r2SCAN+rVV10 gives SnWO₄(010)/Rb₂O(111) an interface dipole of 2.74 eV.
r2SCAN+rVV10 predicts that NbP(001)/In₂S₃(001) has an interface dipole of -0.32 eV.
r2SCAN+rVV10 predicts that P4mm BaTiO3(100) on P63/mmc MoS2(0001) has an interface dipole of 0.27 eV.
r2SCAN+rVV10 predicts that SnS on PdSe2 has an interface dipole of -0.235 eV.
r2SCAN+rVV10 gives InN(0001)A/MgI₂(0001) an interface dipole of 0.42 eV.
r2SCAN+rVV10 predicts that AcH₂(110)/MgGeP₂(001) has an interface dipole of -2.30 eV.
r2SCAN+rVV10 predicts that Fd-3m Si(111) on R-3c IrF3(0001) has an interface dipole of -1.22 eV.
r2SCAN+rVV10 gives RuB₂(001)/LiNbO₃(112̄0) an interface dipole of -1.63 eV.
r2SCAN+rVV10 gives C2/m Ni3Sn4(100) on P63mc GaN(10-10) an interface dipole of -0.42 eV.
r2SCAN+rVV10 gives Ta₂B(211)/trigonal SiO₂(011̄1) an interface dipole of 0.46 eV.
r2SCAN+rVV10 gives P-6m2 InSe(0001) on F-43m BAs(111)B an interface dipole of -0.21 eV.
r2SCAN+rVV10 predicts that cubic GaN(111)A/SiC(111)B [F4̄3m], fit 3 has an interface dipole of -0.10 eV.
r2SCAN+rVV10 predicts that Pm-3m NbO(110) on Pn-3m Cu2O(110) has an interface dipole of -1.10 eV.
r2SCAN+rVV10 predicts that AuSn(101̄1)/Cu₂CdSiTe₄(001) has an interface dipole of 0.22 eV.
r2SCAN+rVV10 predicts that I41md TaP(001) on P-4m2 CdZnTe2(100) [zincblende (110)] has an interface dipole of 0.20 eV.
r2SCAN+rVV10 predicts that Y₅Ge₃(0001)/SiO₂(101) [I4̄2d] has an interface dipole of -1.08 eV.